Computed values

Calculations on the neutral Na vacancy (site 2 of 2) in InYNa$_2$I$_6$ (No. 146) (supercell size: 30 atoms, reference: pure elements) with HSE06 yield an energy of formation of 2.96 eV. Calculations on AlBa$_3$N$_3$ (No. 176) with PBEsol yield a heat of formation of -0.78 eV per atom.